Simulation summary

We ran PBEsol on a neutral Mg vacancy in Mg3Zr4 (P63/m) (28-atom cell) and found that its near-Fermi-level density of states (DOS, window half-width ≈ 0.4 eV) is 0.957 states/eV per atom.

When Hf2TiInC (P2/m) is calculated with HSE06, the near-Fermi-level density of states (DOS, window half-width ≈ 0.4 eV) is 0.506 states/eV per atom.